GGA-PBE run on PtZnAl4 in I422 finished: density of states within about 0.2 eV of the Fermi level = 0.349 states/eV per atom
GGA-PBEsol run on CoPd in P-6m2, (11-20) surface, 6.6 Å film finished: mean distance to the nearest neighbour = 2.421 Å, distance between the film's outermost nuclei = 5.442 Å, shortest distance between two atoms = 2.290 Å